Computed values

Calculations on orthorhombic V3TeSe (space group Cmcm, no. 63) with vdW-DF3-opt2 (remark: doubtful: it includes the strain energy of another functional's geometry) yield an alloy formation enthalpy from the I4/mmm parent compounds V3Te2 and V3Se2 of 1.041 meV/atom.
Calculations on Ti2FeRh5B2 (space group P4/mbm) with r2SCAN yield an electronic density of states near the Fermi level (within about 0.4 eV) of 0.648 states/eV per atom, a spin polarisation in the vicinity of the Fermi level of -5.84 % and a largest atomic spin magnetic moment of 3.389 Bohr magnetons.
With HISS, we obtain for a monoclinic InGaS2(010) slab (space group P21/m, no. 11) (film thickness 9.2 Å) a calculated smallest valence-to-conduction band gap at the same k-point of 2.332 eV.
Calculations on O on the B site (9-fold site) in orthorhombic Ta3B4 (space group Immm, no. 71) (substituted fraction x = 1/20) with HSE06 (remark: doubtful: it includes the strain energy of another functional's geometry) yield a substitution energy of 0.15 eV.
Calculations on Se on the In site in trigonal InSb (space group P3m1, no. 156) (substituted fraction x = 1/18) with PBEsol (remark: doubtful: the moment doesn't fit the electron count, so bands are partly filled on this k-mesh) yield a net spin magnetisation per cell of 0.746 Bohr magnetons and a largest atomic spin magnetic moment of 0.125 Bohr magnetons.
Calculations on Au on the Zn site in tetragonal MgAgZn2 (space group I4/mmm, no. 139) (substituted fraction x = 1/16) with r2SCAN+SOC (remark: doubtful: it includes the strain energy of another functional's geometry) yield a substitution energy of -0.96 eV.
Calculations on orthorhombic BaAg5Zn2 (space group Immm, no. 71) with r2SCAN yield a lattice parameter a of 4.301 Å, a unit cell dimension b of 7.611 Å, a length of lattice vector c of 10.32 Å, a density of 7.936 g cm⁻³, a ⟨d_NN⟩ of 2.694 Å and a smallest interatomic separation of 2.561 Å.
Calculations on cubic Ti6CSb2 (space group Fm-3m, no. 225) with r2SCAN yield a V/N of 16.1 Å3/atom.
With HSEsol, we obtain for the (100) surface of Ti2TaNbN4 (space group I4/mmm) (6.5 Å film) an electronic density of states near the Fermi level (within about 0.2 eV) of 0.336 states/eV per atom.
With r2SCAN+SOC, we obtain for a neutral vanadium vacancy defect (site 1 of 5) in tetragonal V14MoIr (space group P4/mmm, no. 123) (32 atoms per supercell, pure elements as reference) (remark: doubtful: it includes the strain energy of another functional's geometry) an E_f of 3.24 eV.
Calculations on a hexagonal Y3RuIn3Ge2(10-10) slab (space group P-62m, no. 189) (film thickness 6.3 Å) with PBEsol yield an E_vac − E_F of 3.48 eV.
Calculations on Ru4NiAl5 (space group P4/mmm) with HSE06 yield a calculated band-gap energy of 0.00 eV.